Simulation summary

## ZnO (zinc oxide), N_O–Cu_Zn center, charge +3, spin 1/2, about Cs symmetry, nucleus: O with 4 Zn at 1.91 to 2.10 Å, 4.01 Å from the atom with the most spin
PBEsol on HSE06 geometries results
remark: may be spin-contaminated
¹⁷O isotropic hyperfine coupling constant: 2.29 MHz
axial component of the ¹⁷O hyperfine tensor, (A∥ − A_iso)/2: 0.53 MHz
¹⁷O quadrupolar coupling constant C_Q: -0.98 MHz
Voronoi spin population of the atom: -0.004 electrons

## alpha-quartz SiO2, Ag_Si, charge +1, spin 1, about C1 symmetry, nucleus: O with 1 Si at 1.63 Å and 1 Ag at 1.89 Å, 3.15 Å from the atom with the most spin
PBEsol on HSE06 geometries results
remark: a lower, rearranged state exists; may be spin-contaminated
¹⁷O isotropic hyperfine coupling constant: -4.74 MHz
axial component of the ¹⁷O hyperfine tensor, (A∥ − A_iso)/2: 7.33 MHz
¹⁷O quadrupolar coupling constant C_Q: -6.49 MHz
Voronoi spin population of the atom: 0.117 electrons

## monoclinic ZrO2 (space group P21/c), Si on Zr's site next to interstitial H, charge 0, spin 1/2, about C1 symmetry, nucleus: O with 1 Si at 1.63 Å and 2 Zr at 2.13 to 2.24 Å, 1.63 Å from the atom with the most spin
HSE06 hybrid DFT results
remark: this charge is never the stable one
¹⁷O isotropic hyperfine coupling constant: -45.7 MHz
axial component of the ¹⁷O hyperfine tensor, (A∥ − A_iso)/2: -8.71 MHz
¹⁷O quadrupolar coupling constant C_Q: -3.12 MHz
EFG asymmetry parameter η: 0.60
Voronoi spin population of the atom: 0.050 electrons
l = 0 projected spin population in the atom's PAW sphere: 0.005 electrons

## beta-Ga2O3 (space group No. 12), N_O–Li_Ga center, charge 0, spin 1/2, on the O site with 3 Ga at a mean 1.91 Å and the Ga site with 6 O at a mean 2.00 Å, about C1 symmetry, nucleus: O with 1 N at 1.36 Å and 1 Ga at 1.96 Å, 1.36 Å from the atom with the most spin
PBEsol on HSE06 geometries results
¹⁷O isotropic hyperfine coupling constant: -13.3 MHz
axial component of the ¹⁷O hyperfine tensor, (A∥ − A_iso)/2: -42.4 MHz
¹⁷O quadrupolar coupling constant C_Q: -10.4 MHz
Voronoi spin population of the atom: 0.245 electrons

## HfO2 (space group Pca21), F on O's site next to interstitial H, charge -1, spin 1/2, on the O site with 3 Hf at a mean 2.10 Å, about C1 symmetry, nucleus: O with 4 Hf at 2.10 to 2.24 Å, 3.93 Å from the atom with the most spin
r²SCAN on HSE06 geometries results
remark: this charge is never the stable one; the electron may be partly the host's own; in a test radical the isotropic part was over 25% off the all-electron value
¹⁷O isotropic hyperfine coupling constant: -15.2 MHz
axial component of the ¹⁷O hyperfine tensor, (A∥ − A_iso)/2: -3.85 MHz

## HfZrO4 (hafnium zirconium oxide) (space group No. 7), Ta_Hf–La_Hf center, polar orthorhombic phase, Hf and Zr in alternate (001) planes, charge +1, spin 1/2, about C1 symmetry, nucleus: O with 1 O at 2.08 Å, 1 Hf at 2.10 Å, 1 Zr at 2.10 Å and 1 La at 2.32 Å, with the most spin
PBEsol on HSE06 geometries results
remark: a lower, rearranged state exists
¹⁷O isotropic hyperfine coupling constant: -37.9 MHz
axial component of the ¹⁷O hyperfine tensor, (A∥ − A_iso)/2: -69.3 MHz
¹⁷O quadrupolar coupling constant C_Q: -6.71 MHz
Voronoi spin population of the atom: 0.434 electrons

## MgO (magnesium oxide), N_O–Li_Mg center, charge +3, spin 1/2, about Cs symmetry, nucleus: O with 6 Mg at 2.09 to 2.15 Å, 2.56 Å from the atom with the most spin
DD-PBE0 on HSE06 geometries results
¹⁷O isotropic hyperfine coupling constant: -1.80 MHz
axial component of the ¹⁷O hyperfine tensor, (A∥ − A_iso)/2: -4.26 MHz
¹⁷O quadrupolar coupling constant C_Q: 0.90 MHz
Voronoi spin population of the atom: 0.022 electrons

## bixbyite In2O3 (space group No. 206), Zn_In–Sn_In center, charge +1, spin 1/2, on the In site with 6 O at a mean 2.19 Å and the In site with 6 O at a mean 2.19 Å, about C1 symmetry, nucleus: O with 3 In at 2.17 to 2.27 Å, with the most spin
r²SCAN on HSE06 geometries results
remark: a lower, rearranged state exists; in a test radical the isotropic part was over 25% off the all-electron value
¹⁷O isotropic hyperfine coupling constant: -85.8 MHz
axial component of the ¹⁷O hyperfine tensor, (A∥ − A_iso)/2: -106 MHz

## InGaZnO4 (indium gallium zinc oxide) (space group No. 10), Ir_Ga, Ga and Zn ordered in rows, charge 0, spin 1, about Cs symmetry, nucleus: O with 1 Ga at 1.86 Å, 1 Zn at 1.99 Å and 1 Ir at 2.02 Å, 2.02 Å from the atom with the most spin, mean of 2 alike
HSE06 hybrid DFT results
¹⁷O isotropic hyperfine coupling constant: -22.5 MHz
axial component of the ¹⁷O hyperfine tensor, (A∥ − A_iso)/2: 4.75 MHz
¹⁷O quadrupolar coupling constant C_Q: 6.02 MHz
EFG asymmetry parameter η: 0.54
Voronoi spin population of the atom: 0.125 electrons
l = 0 projected spin population in the atom's PAW sphere: 0.005 electrons

## alpha-Al2O3 (space group No. 167), Si_Al–Ge_Al center, charge +1, spin 1/2, about C1 symmetry, nucleus: O with 3 Al at 1.85 to 1.98 Å and 1 Ge at 1.95 Å, 1.95 Å from the atom with the most spin
DD-PBE0 on HSE06 geometries results
remark: this charge is never the stable one
¹⁷O isotropic hyperfine coupling constant: -154 MHz
axial component of the ¹⁷O hyperfine tensor, (A∥ − A_iso)/2: -21.6 MHz
¹⁷O quadrupolar coupling constant C_Q: 2.78 MHz
Voronoi spin population of the atom: 0.128 electrons

## bixbyite Y2O3, Cu_Y, charge +1, spin 1/2, on the Y site with 6 O at a mean 2.28 Å, about C1 symmetry, nucleus: O with 1 Cu at 1.91 Å and 3 Y at 2.35 to 2.74 Å, 3.05 Å from the atom with the most spin
DD-PBE0 on HSE06 geometries results
¹⁷O isotropic hyperfine coupling constant: -4.45 MHz
axial component of the ¹⁷O hyperfine tensor, (A∥ − A_iso)/2: -4.68 MHz
¹⁷O quadrupolar coupling constant C_Q: -7.80 MHz
Voronoi spin population of the atom: 0.028 electrons

## anatase TiO2, N_O–N_O center, charge -1, spin 1/2, about C1 symmetry, nucleus: O with 3 Ti at 1.92 to 2.00 Å, 2.53 Å from the atom with the most spin
r²SCAN on HSE06 geometries results
remark: this charge is never the stable one; in a test radical the isotropic part was over 25% off the all-electron value
¹⁷O isotropic hyperfine coupling constant: -2.19 MHz
axial component of the ¹⁷O hyperfine tensor, (A∥ − A_iso)/2: -2.37 MHz